{"formula": "alpha-quartz SiO2", "sg": "P3221", "case": "Ga_Si center, charge 0, spin 1/2, about C1 symmetry, nucleus: O with 2 Si at 1.59 to 1.63 Å, 2.54 Å from the atom with the most spin", "xc": "DD-PBE0 on HSE06 geometries", "remark": "HSE06, which gave the structure, may spread the hole too far", "Fermi contact hyperfine coupling a_iso of ¹⁷O [MHz]": -5.76, "oxygen-17 anisotropic hyperfine constant b, defined by A∥ = a + 2b [MHz]": -10.3, "electric quadrupole interaction constant eQV_zz/h of O-17 [MHz]": -5.47, "Voronoi atomic spin population ρ [electrons]": 0.051}